DFT results

| Compound | System | Functional | TS distance between the H and Cl atoms that become bonded [Å] | TS distance between the V and Si atoms that become bonded [Å] | Transition-state interatomic distance of the Si–H bond broken in the reaction [Å] | Transition-state interatomic distance of the V–Cl bond broken in the reaction [Å] | Lower-bound estimate of the transition structure's imaginary frequency [cm^-1] |
|---|---|---|---|---|---|---|---|
| H-terminated Si(100)-(2×1) with one H per dimer atom | reaction Si-H* + VOCl3 → Si-VOCl2* + HCl (ligand exchange on a hydrogen-ended surface), lateral cell area of 1.18 nm² | r2SCAN+rVV10 | 1.41 | 2.71 | 2.01 | 2.49 | 486 |